Computed values

SevenNet-l3i5+D3(BJ) (machine-learned potential) run on BiSbOS2 (P4/nmm), -1.5% biaxial strain in the (001) plane finished: V/N = 20.2 Å³ per atom
MACE-MPA-0 (machine-learned potential) run on Sc3LuO6 (P3m1) finished: V/N = 11.6 Å³ per atom
rVV10 run on PbZnS2 (Pmn21), at 4 GPa finished: V/N = 22.0 Å³ per atom
SCAN run on ZrIrZnIn (F-43m) finished: V/N = 17.0 Å³ per atom